{"compound": "VRuRh4", "space_group": "P2/m", "method": "GGA-PBEsol", "calculated band-gap energy [eV]": 0.00}
{"compound": "SSe7Ta2W2", "space_group": "P3m1, #156", "system": "neutral tungsten-site vacancy (VW) (next to 6 Se), 48 atoms/cell", "method": "LDA", "density of states within about 0.4 eV of the Fermi energy [states/eV per atom]": 0.507}
{"compound": "ordered Ru5Si0.5Ge0.5", "space_group": "C2/m, #12", "method": "PET-MAD-S 1.6 (machine-learned potential)", "formation energy per atom [eV atom⁻¹]": 0.05}
{"compound": "C3Ge4Si3", "space_group": "Cm, #8", "system": "neutral germanium-site vacancy (VGe) (next to 1 C), 30 atoms/cell", "method": "optB86b-vdW", "remark": "doubtful", "cell spin magnetic moment [μ_B]": 0.488, "largest on-site spin moment [μ_B]": 0.134}
{"compound": "SbScTi2", "space_group": "Cmcm, #63", "system": "(110)-oriented surface, slab thickness = 7.8 Å", "method": "SCAN+rVV10", "density of states within about 0.2 eV of the Fermi energy [states/eV per atom]": 1.142}
{"compound": "AuBr2ClK2Rb2", "space_group": "P2/m, #10", "method": "LDA", "elastic Debye temperature θ_D [K]": 152.9}
{"compound": "Y9Zn2Ga", "space_group": "Cmmm", "method": "r²SCAN", "density of states within about 0.4 eV of the Fermi energy [states/eV per atom]": 1.167, "G_VRH [GPa]": 27.96, "Young's modulus (Voigt–Reuss–Hill average) [GPa]": 69.96, "mixing enthalpy with respect to P4/mmm Y3Zn and P4/mmm Y3Ga [meV per atom]": -3.970, "Poisson's ratio from the Hill-averaged bulk and shear moduli": 0.251, "longitudinal sound speed in the polycrystalline material [km/s]": 4.151}
{"compound": "Ca2In2S5", "space_group": "P-3m1, #164", "system": "ultrathin sheet, 1L nanosheet", "method": "r2SCAN+D3(BJ)", "calculated band-gap energy [eV]": 1.39}